Task: estimate the DFT-r2SCAN result for YPtIn (P-62m).
Answer: magnetic moment 0.00 μB per atom

Q: What does DFT-PBE give for TmAlF6 (Imma) (remark: 4f moments left out)?
A: The magnetic moment is 0.00 μB per atom.

Q: What does r2SCAN+rVV10 give for AgLi3Ge (#187)?
A: The magnetic moment is 0.00 μB per atom.

Q: What does DFT-PBE give for Mn2CuNaS3 (#69)?
A: The magnetic moment is 0.00 μB per atom.

Q: What does r2SCAN+U+rVV10 give for CrNaPO4 (#15)?
A: The magnetic moment is 0.00 μB per atom.

Task: estimate the DFT-PBE result for Tb2ReOs3 (P63/mmc) (remark: 4f moments left out).
Answer: magnetic moment 0.00 μB per atom

Task: estimate the r2SCANh result for BaHgO2 (P6322).
Answer: magnetic moment 0.00 μB per atom

Q: What does DFT-HSE06 give for CuFeGe2N4 (Pc)?
A: The magnetic moment is 0.00 μB per atom.

Q: What does DFT-PBE give for In2Ni3Se2 (#166)?
A: The magnetic moment is 0.00 μB per atom.

Task: estimate the DFT-r2SCAN result for Ni2Sr2O5 (#55).
Answer: magnetic moment 0.00 μB per atom

Q: What does DFT-r2SCAN give for BeBaSi2O6 (#4)?
A: The magnetic moment is 0.00 μB per atom.

Task: estimate the r2SCAN+U result for Co3F10 (#2).
Answer: magnetic moment 0.08 μB per atom

Task: estimate the r2SCAN+rVV10 result for Be2AlB6 (Immm).
Answer: magnetic moment 0.00 μB per atom

Task: estimate the DFT-r2SCAN result for Cr8Fe3S16 (#12).
Answer: magnetic moment 0.37 μB per atom

Q: What does DFT-r2SCAN give for MnFeCo2 (P4/mmm)?
A: The magnetic moment is 2.31 μB per atom.

Q: What does HSEsol give for SnBrCl (#62)?
A: The magnetic moment is 0.00 μB per atom.